Computed values

## an N dangling bond (backed by three Ga) near the interface of Si3N4 on the polar faces of Al0.25Ga0.75N, 1.0 Å into the Al0.25Ga0.75N from interface 2, the N face, (000-1), of Al0.25Ga0.75N against Si3N4
DFT-HSE06 results
remark: one site in one model; this method failed its lab check on Si and SiC
(0/-1) charge transition level above the VBM of Al₀.₂₅Ga₀.₇₅N: 1.59 eV
E_c − E(0/-1), Al₀.₂₅Ga₀.₇₅N: 2.13 eV
(0/-1) charge transition level above the a-Si₃N₄ VBM: 1.11 eV
CTL (0/-1) depth below the a-Si₃N₄ CBM: 3.34 eV

## vacant O site near the boundary between Al₂O₃ and Al₀.₂₅Ga₀.₇₅N(0001), 1.1 Å into amorphous Al₂O₃ from interface 2 (N face, (000-1), of Al₀.₂₅Ga₀.₇₅N)
DFT-HSE06 results
remark: one site in one model; a metastable level; the defect moves or rebonds away from this site; this method missed its lab check
(+1/0) charge transition level above the VBM of Al₀.₂₅Ga₀.₇₅N: 1.52 eV